First-principles data

| compound | symmetry | case | method | result |
|---|---|---|---|---|
| CaCr2O6 | C2/m, no. 12 | - | r2SCAN+SOC | calculated band gap 0.44 eV |
| LaCoZn | P31m, no. 157 | neutral argon at an interstitial site (Ar_i), 27-atom supercell | PBEsol | maximum displacement of a host atom from its unrelaxed position 3.098 angstrom |